| Compound | Space group | Method | Remark | Magnetic moment [μ_B/atom] |
|---|---|---|---|---|
| Fe2Zn5 | P4/mbm | revTPSS | the magnetic order is undecided | 0.45 |
| Co3Fe2Mn | P4/mmm | DFT-r2SCAN | - | 2.33 |